Computed values

## Hf2SnSe4Te2 [P3m1]
PBEsol results
remark: doubtful: it includes the strain energy of another functional's geometry
formation energy per atom: -0.82 eV per atom

## Hf4InSnN2 (hafnium indium tin nitride) [P-6m2]
BEEF-vdW results
formation energy per atom: -0.96 eV per atom

## Sr3CaO4 [P-43m]
PBEsol results
formation energy per atom: -2.67 eV per atom

## Mg2Hg4S3Se3 [P2/m]
PBEsol results
formation energy per atom: -0.46 eV per atom

## KSeS7 [Cm]
HSE06+D3(BJ) results
formation energy per atom: -0.19 eV per atom

## ScRhAu2 intermetallic [I4/mmm]
r2SCAN results
formation energy per atom: -0.69 eV per atom

## V3MoSi2 (vanadium molybdenum silicide) [Fmm2]
HSE06 results
formation energy per atom: -0.47 eV per atom

## Ti2Cu3Ga intermetallic [P4/mmm]
LDA results
remark: doubtful
formation energy per atom: -0.09 eV per atom

## TiVMoTe6 (titanium vanadium molybdenum telluride) [Cm]
BEEF-vdW results
formation energy per atom: -0.35 eV per atom

## ScGa2 intermetallic [P6/mmm]
HSE06 results
formation energy per atom: -0.61 eV per atom

## Ga4PAsSb2 [P-4m2]
PBEsol results
formation energy per atom: -0.18 eV per atom

## Y6Zn2Al3In intermetallic [I4mm]
PET-OMat-S (machine-learned potential) results
formation energy per atom: -0.43 eV per atom

## In4AlBi4Sb (indium aluminum bismuth antimonide) [P1]
r2SCAN results
formation energy per atom: -0.10 eV per atom

## WMo2 [P4/mmm]
HSE06 results
remark: doubtful: it includes the strain energy of another functional's geometry
formation energy per atom: 0.00 eV per atom

## ScNi4Al intermetallic [Cmmm]
BEEF-vdW results
formation energy per atom: -0.48 eV per atom

## Hf3ZrV2N6 (hafnium zirconium vanadium nitride) [P-6m2]
r2SCAN results
formation energy per atom: -1.51 eV per atom

## Al4PAs3 [P-4m2]
r²SCAN+D4 results
remark: doubtful: it includes the strain energy of another functional's geometry
formation energy per atom: -0.64 eV per atom

## K2Li2ThO4 (potassium lithium thorium oxide) [C2/m]
PBEsol results
formation energy per atom: -2.35 eV per atom

## PtZn2Cu4 intermetallic [I4/mmm]
vdW-DF-cx results
formation energy per atom: -0.08 eV per atom

## Lu3GaInN5 (lutetium gallium indium nitride) [Imm2]
PET-OMat-S+D3(BJ) (machine-learned potential) results
formation energy per atom: -1.22 eV per atom

## MoCu2Au2 intermetallic [P-3m1]
SevenNet-l3i5 (machine-learned potential) results
formation energy per atom: 0.20 eV per atom

## In2AlP2N [Cm]
optB86b-vdW results
remark: doubtful: it includes the strain energy of another functional's geometry
formation energy per atom: -0.33 eV per atom

## ordered In0.5Al0.5Se [C2/c]
r2SCAN results
formation energy per atom: -0.81 eV per atom

## Hf4Ta4SiGe3 [Amm2]
r2SCAN results
formation energy per atom: -0.65 eV per atom